Calculated properties

Task: estimate the DFT-r2SCAN result for Ba2MgSeO6 (Fm-3m) (+2.4% biaxial strain in the (001) plane, other dimensions held).
Answer: optical absorption threshold at 10 per micron 5.928 eV, R at 589 nm 13.45 %, refractive index n (λ = 589 nm) 2.143, 589 nm extinction coefficient 0.159, refractive index n (λ = 193 nm) 2.357 and 193 nm extinction coefficient 0.432

Q: What does DFT-HSE06 give for ScTlSe2O8 (P-3m1)?
A: The optical absorption threshold at 10 per micron is 6.006 eV, the R at 589 nm is 7.405 %, the refractive index n (λ = 589 nm) is 1.748, the 589 nm extinction coefficient is 0.000, the refractive index n (λ = 193 nm) is 2.340 and the 193 nm extinction coefficient is 0.267.

Experimentally, SnS2 (P-3m1) at ambient pressure has a refractive index of 2.85 (at 589 nm, middle principal value).
Task: estimate the r2SCAN+D3(BJ) result for 4H-tin(IV) sulfide (at 6 GPa).
Answer: optical absorption threshold at 10 per micron 2.542 eV, R at 589 nm 28.90 %, refractive index n (λ = 589 nm) 3.325, 589 nm extinction coefficient 0.052, refractive index n (λ = 193 nm) 2.705 and 193 nm extinction coefficient 2.673

Task: estimate the DFT-r2SCAN result for CsRbLa2O4 (P-6m2) (-3% uniaxial strain along [1-100], other dimensions held).
Answer: optical absorption threshold at 10 per micron 4.726 eV, R at 589 nm 11.26 %, refractive index n (λ = 589 nm) 2.010, 589 nm extinction coefficient 0.000, refractive index n (λ = 193 nm) 2.315 and 193 nm extinction coefficient 0.835

Q: What does DFT-HSE06 give for M'-type lutetium orthotantalate (+1.5% biaxial strain in the (010) plane, other dimensions held)?
A: The optical absorption threshold at 10 per micron is 6.131 eV, the R at 589 nm is 12.28 %, the refractive index n (λ = 589 nm) is 2.079, the 589 nm extinction coefficient is 0.000, the refractive index n (λ = 193 nm) is 3.012 and the 193 nm extinction coefficient is 0.437.

Measurements on unstrained MgSiO3 (clinoenstatite) find a refractive index of 1.66 (at 589 nm, single listed index).
Task: estimate the TASK result for ilmenite-type magnesium metasilicate (-1.5% biaxial strain in the (11-20) plane).
Answer: optical absorption threshold at 10 per micron 9.810 eV, R at 589 nm 5.438 %, refractive index n (λ = 589 nm) 1.608, 589 nm extinction coefficient 0.000, refractive index n (λ = 193 nm) 1.697 and 193 nm extinction coefficient 0.000

Q: What does DFT-r2SCAN give for Zn₃CrO₆ (No. 146)?
A: The optical absorption threshold at 10 per micron is 1.254 eV, the R at 589 nm is 31.11 %, the refractive index n (λ = 589 nm) is 2.915, the refractive index n (λ = 193 nm) is 1.489 and the 193 nm extinction coefficient is 0.941.

Q: What does HSE06+D3 give for Zr2PtS6 (P-31m) (+2% biaxial strain in the (0001) plane, other dimensions held)?
A: The optical absorption threshold at 10 per micron is 2.413 eV, the R at 589 nm is 29.71 %, the refractive index n (λ = 589 nm) is 3.396, the 589 nm extinction coefficient is 0.003, the refractive index n (λ = 193 nm) is 1.928 and the 193 nm extinction coefficient is 1.778.

When Al2SiO5 (Pnnm) is measured, the refractive index is 1.638 (andalusite, at 589 nm, mean refractive index).
Q: What does LAK give for andalusite (Al₂SiO₅)?
A: The optical absorption threshold at 10 per micron is 8.104 eV, the R at 589 nm is 5.425 %, the refractive index n (λ = 589 nm) is 1.607, the 589 nm extinction coefficient is 0.000, the refractive index n (λ = 193 nm) is 1.776 and the 193 nm extinction coefficient is 0.038.

Q: What does MS2 give for Y₅AgSe₈ (No. 82) (+3.38% shear strain between [001] and [100])?
A: The optical absorption threshold at 10 per micron is 2.395 eV, the R at 589 nm is 33.56 %, the refractive index n (λ = 589 nm) is 3.749, the 589 nm extinction coefficient is 0.140, the refractive index n (λ = 193 nm) is 1.888 and the 193 nm extinction coefficient is 1.978.

Q: What does r2SCANh give for Al4GeO4 (Cmc21)?
A: The optical absorption threshold at 10 per micron is 4.604 eV, the R at 589 nm is 11.57 %, the refractive index n (λ = 589 nm) is 2.031, the 589 nm extinction coefficient is 0.000, the refractive index n (λ = 193 nm) is 1.911 and the 193 nm extinction coefficient is 1.615.

Task: estimate the DFT-HSE06 result for double perovskite tricalcium tungstate (-1.2% uniaxial strain along [100]).
Answer: optical absorption threshold at 10 per micron 5.057 eV, R at 589 nm 12.00 %, refractive index n (λ = 589 nm) 2.060, 589 nm extinction coefficient 0.000, refractive index n (λ = 193 nm) 1.841 and 193 nm extinction coefficient 1.579